DFT results

bare m-HfO2(-111), band of the rock of CH3 bonded to Si (the highest in wavenumber of 3 such; 3 modes per cell) at the reacting site after the step SiMe3(NMe2) → SiMe3* + NMe2*, 1.3 nm² cell; r²SCAN+rVV10 (remark: such values missed their lab check in r2SCAN+rVV10; the product may have lower forms); harmonic vibrational frequency (intensity-weighted average) 845 cm^-1; harmonic frequency with H replaced by D 733 cm^-1
tetragonal (P42/nmc) ZrO2 with Y on 6.25% of the cation sites and compensating vacancies on 1.56% of the O sites, with the dopants filling adjacent cation planes in turn, normal to the polar phase's c axis, stress-free, Zr30Y2O63 cell; DFT-LDA (remark: not checked against measurements); calculated band-gap energy (counting any defect levels) 3.87 eV
the reaction SiH3* → SiH2* + H* on Co/Si-terminated CoSi(100); harmonic transition-state theory on optB88-vdW//rev-vdW-DF2 (remark: the same calculation in rev-vdW-DF2 missed its lab check on barriers); log10 of the forward rate constant in s⁻¹ at 200 °C 11.1; log10 of the forward rate constant in s⁻¹ at 300 °C 11.5; log10 of the forward rate constant in s⁻¹ at 400 °C 11.8; log10 of the reverse rate constant in s⁻¹ at 300 °C, per site at unit coverages 12.0
protolytic elimination of HCl from WOCl4 + H2O2 to form WO(OOH)Cl3 in the gas phase; r²SCAN-D4//ωB97X-D3(BJ) (remark: the same calculation in ωB97M-V missed its lab check on activation energies); enthalpy of the singlet transition state relative to the separated reactants at 298 K 1.7 kJ mol⁻¹
bare TiN(100), reaction toluidine → C7H8N* + H* (by N-H scission, with the H going to the surface's N; toluidine = p-toluidine), 1.16 nm² cell, gas at 10 Pa; transition-state theory on r²SCAN+rVV10 (remark: this method missed its lab check on sticking probabilities; the product can fall back, so it assumes a further step that takes 1 s; with estimated vibrations); log10 of net reaction events per site per second at 150 °C, disregarding competing reactions -7.3; log10 of net reaction events per site per second at 250 °C, disregarding competing reactions -6.4; log10 of net reaction events per site per second at 350 °C, disregarding competing reactions -7.5; log10 of net reaction events per site per second at 450 °C, disregarding competing reactions -8.4
gas-phase dissociation CuCl(SMe2)⁻ (rearranged) → Cu(SMe2)⁻ (as loosely held pieces) + Cl; ωB97M-V//ωB97X-D3(BJ) (remark: not checked against measurements; the double hybrid and the other functionals disagree; a ground state's spin is unsure); reaction energy for dissociation at 0 K 5.22 eV
pair of neutral Ge and Ta atoms in vacuum, lowest electronic state found, classical scattering by the repulsive part of the potential, Ge striking Ta at rest, by laboratory energy; scalar-relativistic r²SCAN (remark: not checked against measurements); −(1/N)(dE/dx)_n at E = 140 eV 260 eV Å²; −(1/N)(dE/dx)_n at E = 420 eV 502 eV Å²; −(1/N)(dE/dx)_n at E = 1401 eV 949 eV Å²; −(1/N)(dE/dx)_n at E = 4204 eV 1600 eV Å²
B on Ti's site in amorphous TiN, mean over sites; RPBE on r²SCAN geometries (remark: not checked against measurements; a learned potential made the glass; some hops differ from the host atom's; sites were chosen for an easy hop of the host's atom); binding energy of the solute–V_Ti pair at neighbouring sites (positive = bound) 0.53 eV; vacancy-mechanism activation energy referenced to Ti self-diffusion, ΔEm − Eb with Eb positive for attraction -0.25 eV